Calculated properties

r2SCAN with spin–orbit coupling predicts that ZrRe2 (space group P6_3/mmc, #194) (at the r2SCAN equilibrium geometry) has a product ρλ of resistivity and mean free path (constant mean free path, along a) of 13.7 ×10⁻¹⁶ Ω m², a product ρλ of resistivity and mean free path (constant mean free path, along c) of 12.8 ×10⁻¹⁶ Ω m² and a product ρλ of resistivity and mean free path (constant mean free path, from the conductivity's mean over directions) of 13.4 ×10⁻¹⁶ Ω m². r2SCAN with spin–orbit coupling gives Re2SbO6 (space group C2/c, #15) (crystal structure from r²SCAN, cell edges b, c, a in order of increasing length) a product ρλ of resistivity and mean free path (constant mean free path, from the conductivity's mean over directions) of 31.0 ×10⁻¹⁶ Ω m². HSE gives Cs4Au7Sn2 (space group R-3m, #166) (at the r2SCAN equilibrium geometry) a product ρλ of resistivity and mean free path (constant mean free path, along a) of 71.5 ×10⁻¹⁶ Ω m², a product ρλ of resistivity and mean free path (constant mean free path, along c) of 34.4 ×10⁻¹⁶ Ω m² and a product ρλ of resistivity and mean free path (constant mean free path, from the conductivity's mean over directions) of 52.6 ×10⁻¹⁶ Ω m². r2SCAN with spin–orbit coupling predicts that Ir2P (space group Fm-3m) (r2SCAN structure) (remark: the lattice has imaginary phonons at 295 K in one or more functionals) has a product ρλ of resistivity and mean free path (constant mean free path) of 9.41 ×10⁻¹⁶ Ω m². TASK gives Al6Re (space group Cmcm, #63) (remark: not checked against measurements) a product ρλ of resistivity and mean free path (constant mean free path, along a) of 52.6 ×10⁻¹⁶ Ω m², a product ρλ of resistivity and mean free path (constant mean free path, along b) of 26.6 ×10⁻¹⁶ Ω m², a product ρλ of resistivity and mean free path (constant mean free path, along c) of 21.7 ×10⁻¹⁶ Ω m² and a product ρλ of resistivity and mean free path (constant mean free path, averaged over directions) of 29.2 ×10⁻¹⁶ Ω m². r2SCAN with spin–orbit coupling predicts that 1T'-tantalum ditelluride (crystal structure from r²SCAN, cell edges b, c, a in order of increasing length) (remark: without dispersion, so weakly bound layers or chains may lie too far apart) has a product ρλ of resistivity and mean free path (constant mean free path, from the conductivity's mean over directions) of 45.5 ×10⁻¹⁶ Ω m². LAK gives SrOs2P2 (space group I4/mmm) (r2SCAN structure) a product ρλ of resistivity and mean free path (constant mean free path, along a) of 17.4 ×10⁻¹⁶ Ω m², a product ρλ of resistivity and mean free path (constant mean free path, along c) of 28.9 ×10⁻¹⁶ Ω m² and a product ρλ of resistivity and mean free path (constant mean free path, from the conductivity's mean over directions) of 20.1 ×10⁻¹⁶ Ω m². LAK gives B20 RhSi (space group P213) (remark: not checked against measurements) a product ρλ of resistivity and mean free path (constant mean free path) of 77.5 ×10⁻¹⁶ Ω m². HSE gives Zr3Cu4Si2 (space group P-62m, #189) (at the r2SCAN equilibrium geometry) a product ρλ of resistivity and mean free path (constant mean free path, along a) of 32.6 ×10⁻¹⁶ Ω m², a product ρλ of resistivity and mean free path (constant mean free path, along c) of 29.1 ×10⁻¹⁶ Ω m² and a product ρλ of resistivity and mean free path (constant mean free path, from the conductivity's mean over directions) of 31.3 ×10⁻¹⁶ Ω m². LAK gives B2 MgAg (at the r2SCAN equilibrium geometry) a product ρλ of resistivity and mean free path (constant mean free path) of 9.23 ×10⁻¹⁶ Ω m². GGA-PBEsol gives RuAl6 (space group Cmcm, #63) (r2SCAN-relaxed structure, b < a < c) a product ρλ of resistivity and mean free path (constant mean free path, along a) of 62.9 ×10⁻¹⁶ Ω m², a product ρλ of resistivity and mean free path (constant mean free path, along b) of 16.7 ×10⁻¹⁶ Ω m², a product ρλ of resistivity and mean free path (constant mean free path, along c) of 20.9 ×10⁻¹⁶ Ω m² and a product ρλ of resistivity and mean free path (constant mean free path, from the conductivity's mean over directions) of 24.2 ×10⁻¹⁶ Ω m². r²SCAN predicts that YPb3 (space group Pm-3m) (r2SCAN structure) has a product ρλ of resistivity and mean free path (constant mean free path) of 10.1 ×10⁻¹⁶ Ω m².